| compound | space group | system | method | remark | work function [eV] |
|---|---|---|---|---|---|
| Ti4InGeN2 | P-6m2 | (11-20) surface, 7.6 Å film | GGA-PBEsol | - | 3.57 |
| Ba2Au6ZnGa | R-3m | (10-10) slab, 7.9 Å film | r²SCAN | - | 3.73 |
| NbRhCuIn | F-43m | (110) slab, 4.4 Å film | r²SCAN+rVV10 | - | 4.38 |
| Pd2Te2SeS | - | freestanding sheet | vdW-DF-cx | doubtful | 6.01 |